PBE run on NiPd₃Ge₂Si₂ (Pm), +1.5% uniaxial strain along [100] finished: density of states within about 0.2 eV of the Fermi energy = 0.323 states/eV per atom, ΔE vs. the undeformed cell = 1.544 meV per atom, σ (uniaxial, tension positive) = 1.761 GPa
GFN1-xTB (tight binding) run on TaSi₄CGe₄ (Imm2) finished: density of states within about 0.2 eV of the Fermi energy = 0.564 states/eV per atom
LDA run on elemental lithium (Im3̄m) finished: density of states within about 0.2 eV of the Fermi energy = 0.485 states/eV per atom, average Fermi velocity = 8.150 10⁵ m/s
revPBE run on In₄PNSb₂ (Pmm2) finished: density of states within about 0.2 eV of the Fermi energy = 0.160 states/eV per atom